| crystal | space group | method | remark | formation energy from the elements [eV per atom] |
|---|---|---|---|---|
| ordered Mg$_{0.5}$Cd$_{0.5}$TlF$_3$ | P4/mmm, no. 123 | PET-MAD-S 1.6 (machine-learned potential) | - | -2.7 |
| Ba$_3$Ga$_2$O$_6$ | I4/mmm, no. 139 | DFT-r2SCAN | - | -2.6 |
| CaScAl$_6$ | P4/mmm, no. 123 | TPSS | doubtful: it includes the strain energy of another functional's geometry | -0.3 |
| Pb$_3$HgSe$_4$ | P1, no. 1 | SCAN | doubtful: it includes the strain energy of another functional's geometry | -0.4 |